Simulation summary

rhombohedral K$_2$HfZr$_3$O$_9$ (potassium hafnium zirconium oxide) (R3m, No. 160) | r²SCAN | heat of formation -3.32 eV atom⁻¹
KGdF4 (P-6) | r²SCAN | heat of formation -3.96 eV atom⁻¹
monoclinic C$_6$Cl$_2$F$_4$ (C2/m, No. 12) | r²SCAN+rVV10 | heat of formation -0.68 eV atom⁻¹
hexagonal intermetallic Ru$_2$Os$_3$IrZn$_2$ (P$\bar{6}$m2, No. 187), ISPIN = 1 | PBE | heat of formation -0.04 eV atom⁻¹